First-principles data

SiGe (F-43m) with Tl on 3.12% of the Si sites (7.3×10²⁰ cm⁻³), ordered alloy, periodic array of neutral dopants, at the undoped r2SCAN lattice, no spin-orbit coupling; LAK on r2SCAN geometries (remark: not checked against measurements; the mass is rough, as the band is strongly mixed); Fermi-surface band velocity as a fraction of the undoped band's, corrected for folding by the dopant superlattice 0.95
W-site-doped 2H-WS2 (P63/mmc) with an atomic ratio V/(W + V) of 4.17% (7.7×10²⁰ cm⁻³), bulk layered material, ordered neutral dopants, lattice constants fixed at pristine r2SCAN+rVV10 values, SOC neglected; LAK on r2SCAN+rVV10 geometries (remark: not checked against measurements); Fermi-surface band velocity as a fraction of the undoped band's, corrected for folding by the dopant superlattice 0.96; spectral weight of the unfolded band at the Fermi surface 88 %; V contribution to the band at the Fermi level 12 %; Fermi-surface band character from the original atom on the dopant site, before substitution 2.9 %
GaAs (F-43m) with S replacing 3.7% of the As atoms (8.1×10²⁰ cm⁻³), periodically doped with neutral impurities, r2SCAN cell parameters from before doping, excluding SOC; DFT (r2SCAN) (remark: not checked against measurements); Fermi-surface band velocity as a fraction of the undoped band's, corrected for folding by the dopant superlattice 0.90; spectral weight of the unfolded band at the Fermi surface 83 %; S contribution to the band at the Fermi level 6.3 %; Fermi-surface band character from the original atom on the dopant site, before substitution 1.4 %
monoclinic β polymorph of Ga2O3 (C2/m) with Ga-site Al doping (site fraction 4.17%, dopant density 1.6×10²¹/cm³), charge-neutral periodic doping, site bonded to 6 oxygen atoms, cell fixed to the undoped r2SCAN lattice, dopant site symmetry m, no spin-orbit interaction; TASK on r2SCAN geometries (remark: not checked against measurements; another form is close in energy, and other methods may prefer it); conduction band velocity normalized to the undoped band's at the level one electron per dopant would reach (corrected for the dopant array's band folding) 0.99; conduction-band unfolding weight at the nominal Fermi energy for one electron per impurity 99 %; proportion of conduction-band wavefunction weight on Al sites at E_F assuming one electron per dopant 0.5 %; conduction-band character from the original atom on the dopant site before substitution, at the one-electron-per-dopant Fermi level 2.1 %
Si3Ge (P-4m2) with a substitutional Bi concentration of 2.5×10²⁰/cm³ (0.694% of Si lattice sites), ordered alloy, periodic array of neutral dopants, site beside 2 Si and 2 Ge, at the undoped r2SCAN lattice, site symmetry mm2, no spin-orbit coupling; DFT (r2SCAN) (remark: not checked against measurements; another form is close in energy, and other methods may prefer it); Fermi-surface band velocity as a fraction of the undoped band's, corrected for folding by the dopant superlattice 0.99; spectral weight of the unfolded band at the Fermi surface 96 %; Bi contribution to the band at the Fermi level 1.7 %; Fermi-surface band character from the original atom on the dopant site, before substitution 0.5 %
SnO2 (P42/mnm) with Ge on 2.08% of the Sn sites (5.7×10²⁰ cm⁻³), periodic array of neutral dopants, at the undoped r2SCAN lattice, no spin-orbit coupling; DFT (r2SCAN) (remark: not checked against measurements); conduction band velocity normalized to the undoped band's at the level one electron per dopant would reach (corrected for the dopant array's band folding) 1; conduction-band unfolding weight at the nominal Fermi energy for one electron per impurity 99 %; proportion of conduction-band wavefunction weight on Ge sites at E_F assuming one electron per dopant 1.4 %; conduction-band character from the original atom on the dopant site before substitution, at the one-electron-per-dopant Fermi level 1.1 %
InGaZnO4 (R3m) with Al on 4% of the Ga sites (4.9×10²⁰ cm⁻³), crystal with Ga and Zn in separate layers, periodic array of neutral dopants, at the undoped r2SCAN lattice, no spin-orbit coupling; LAK on r2SCAN geometries (remark: not checked against measurements); conduction band velocity normalized to the undoped band's at the level one electron per dopant would reach (corrected for the dopant array's band folding) 0.99; conduction-band unfolding weight at the nominal Fermi energy for one electron per impurity 100 %; proportion of conduction-band wavefunction weight on Al sites at E_F assuming one electron per dopant 0.2 %; conduction-band character from the original atom on the dopant site before substitution, at the one-electron-per-dopant Fermi level 0.7 %
C-substituted InAs (F-43m, As-site dopant fraction 6.25%, dopant concentration 1.1×10²¹ cm⁻³), neutral dopants in a periodic supercell, lattice constants fixed at the undoped r2SCAN+rVV10 values, without SOC; DFT (r2SCAN) (remark: not checked against measurements); Fermi-surface band velocity as a fraction of the undoped band's, corrected for folding by the dopant superlattice 0.95; spectral weight of the unfolded band at the Fermi surface 96 %; C contribution to the band at the Fermi level 3.3 %; Fermi-surface band character from the original atom on the dopant site, before substitution 4.5 %